formula; symmetry; system; method; remark; result
amorphous indium zinc oxide with an atomic In:Zn ratio of 1:2; -; "O atom (bonded to 1 In and 3 Zn; 3.09 Å from the defect) at an O vacancy holding one H (charge -1; as H on metal; the missing O was bonded to 4 Zn; nearest metals Zn at 1.6 Å, Zn at 1.6 Å, Zn at 1.8 Å, Zn at 2.1 Å and Zn at 3.3 Å)"; HSE06 on r2SCAN geometries; "such values missed their lab check; a learned potential made the glass; it may ionize in a larger cell; metals trap two of the electrons, and in HSE06 such forms are almost never as stable as charge +1"; NQCC C_Q for ¹⁷O 3.73 MHz
bare Ni(111) substrate; -; ordered monolayer of the phosphonic acid C18H39O3P (R-PO(OH)2 → RPO3* + H2, R = octadecyl), 3.21 molecules per nm², 1 per cell; BEEF-vdW on rev-vdW-DF2 geometries; not checked against measurements; "ΔE_rxn per molecule (vs uncoated surface + gas, negative if favourable) -1.44 eV; WF of the uncoated surface 5.27 eV"
ordered Hf0.5Zr0.5O2; Pc; substitutional scandium impurity at the hafnium site neighboring a substitutional carbon impurity at the oxygen site, polar orthorhombic phase, Hf and Zr in alternate (001) planes, charge -1, on the O site with 2 Hf at 2.04 to 2.13 Å and 1 Zr at 2.17 Å; r2SCAN meta-GGA; such values missed their lab check; "initial-state chemical shift of the oxygen 1s binding energy for one atom 1.4 Å from the centre of the defect, referenced to the perfect lattice 1.09 eV; initial-state chemical shift of the oxygen 1s binding energy for one atom 2.3 Å from the centre of the defect, referenced to the perfect lattice -0.33 eV; initial-state chemical shift of the oxygen 1s binding energy for one atom 2.4 Å from the centre of the defect, referenced to the perfect lattice -0.39 eV; initial-state chemical shift of the oxygen 1s binding energy for one atom 2.7 Å from the centre of the defect, referenced to the perfect lattice -0.20 eV; initial-state chemical shift of the oxygen 1s binding energy for one atom 2.8 Å from the centre of the defect, referenced to the perfect lattice -0.20 eV; initial-state EB(defective) − EB(pristine) for O 1s, averaged over 2 atoms 3.1 Å from the defect center -0.26 eV"
zinc-blende GaP; -; substitutional silicon impurity at the gallium site neighboring a substitutional magnesium impurity at the gallium site, charge 0, Cs symmetry, local vibrational mode: the 2nd highest of 4 found about its light atoms; r2SCAN meta-GGA; -; "KE(defect Si)/KE(mode) 0.54; squared amplitude of the normalized mass-weighted eigenvector on a P atom 2.28 Å from the defect Si 0.25; fraction of the mode's kinetic energy on a P atom 2.30 Å from the defect's Si atom (larger fraction of 2 such atoms) 0.08; lower of the kinetic energy distribution (KED) fractions for the 2 phosphorus atoms 2.30 Å from the defect's silicon 0.07; squared amplitude of the normalized mass-weighted eigenvector on a P atom 2.24 Å from the defect Si 0.02; angle of the mode eigenvector to a ⟨100⟩ axis at the defect's silicon atom 24 °"
β-Ga2O3; C2/m; substitutional vanadium impurity at the gallium site, charge +1, spin 1/2, on the Ga site with 6 O at a mean 2.00 Å, about Cs symmetry, nucleus: Ga with 4 O at 1.83 to 1.88 Å, 3.47 Å from the atom with the most spin, mean of 2 alike; HSE06 hybrid DFT; -; "CQ(⁶⁹Ga) 17.9 MHz; η 0.46; atomic spin population (Voronoi partitioning) 0.000 electrons"
wurtzite AlN; -; nitrogen vacancy neighboring a substitutional silicon impurity at the aluminum site, net spin 1 μB at charge +1 and 0 μB at charge 0; HSE06 hybrid DFT; -; "generalized coordinate change ΔQ, charge states +1/0 1.57 amu^½ Å; largest atomic displacement between the +1 and 0 charge states 0.14 Å"
ferroelectric orthorhombic HfO2; -; substitutional zirconium impurity at the hafnium site neighboring a substitutional tantalum impurity at the hafnium site, charge 0, spin 1/2, about C1 symmetry, nucleus: Hf with 7 O at 2.04 to 2.26 Å, 3.38 Å from the atom with the most spin; DD-PBE0 on HSE06 geometries; the electron may be partly the host's own; atomic spin population (Voronoi partitioning) 0.007 electrons
cubic diamond (C); -; substitutional cobalt atom, charge -2, 3 unpaired electrons, no free-carrier scattering, 1e20 defects/cm³; r2SCAN + T-matrix and Boltzmann transport; "this method missed its lab check on dopants that give free carriers; leaves out scattering by the defect's spin or reorientation"; "average rate of phonon scattering by defects at 4 THz 1.3 ns⁻¹; average rate of phonon scattering by defects at 6 THz 16 ns⁻¹; average rate of phonon scattering by defects at 8 THz 570 ns⁻¹; average rate of phonon scattering by defects at 12 THz 79 ns⁻¹; average rate of phonon scattering by defects at 16 THz 130 ns⁻¹; average rate of phonon scattering by defects at 24 THz 110 ns⁻¹"
InAlP2 (P-4m2) with 1.56% Si substitution for P (3.4×10²⁰ cm⁻³); -; ordered alloy, periodic array of neutral dopants, at the undoped r2SCAN lattice, no spin-orbit coupling; LAK on r2SCAN geometries; not checked against measurements; "computed ⟨E⟩ − Ev of the minority-spin impurity band in the bandgap 0.46 eV; computed low-energy edge of the spin-minority impurity band (IB) in the forbidden gap, measured from the VB top 0.36 eV; computed highest energy of the dopant-induced gap band in the minority spin channel with respect to the VBM 0.60 eV; occupancy of the minority-spin in-gap impurity band 0.0 %; Si character of the minority-spin in-gap impurity band 21 %; combined contribution of the sites adjacent to the Si dopant to the spin-minority defect band in the gap 29 %"
the reaction CH3OH* → CH3O* + H* on Ru(10-15) precovered with 1.8 acac per nm²; -; 1.69 nm² cell, acac: acetylacetonate; rev-vdW-DF2; not checked against measurements; reaction energy for separately adsorbed reactants and products -0.59 eV
Si-O bond breaking by H3PO4(aq) in SiO2 modeled as a Si(OSiH3)(OH)2-OSiH3 cluster; -; 6 further explicit waters, etchant at 1 mol/L, associative path; r2SCAN-D4/SMD//B3LYP-D4; "this method missed its lab check; the change with temperature is unreliable"; "decadic logarithm of the Eyring–Polanyi rate per bond in s⁻¹ at 80 °C with etchant at 1 mol dm⁻³ 1.2; decadic logarithm of the Eyring–Polanyi rate per bond in s⁻¹ at 160 °C with etchant at 1 mol dm⁻³ 1.2"
amorphous SiBCN containing 8 atomic percent hydrogen (modeled as Si28B24N54C8H10); -; one NO molecule, at one cell's bottleneck, centred 1.73 Å from the nearest atom of the undisturbed glass, closest contact O to H 2.03 Å; PBE0-D3(BJ) on r2SCAN+rVV10 geometries; "not checked against measurements; the glass is a bond-switching model; the search can miss sites where the gas takes an electron or reacts; for the intact gas, which may also react with the glass; what the saddle joins is unconfirmed; the barrier is only a lower bound for its path; the top is approximate, as no saddle converged"; "bottleneck energy of the easiest permeation path through the glass, relative to the permeant in vacuum 0.28 eV; activation energy for diffusion, from the most stable site to the top of the easiest path through the glass 0.69 eV"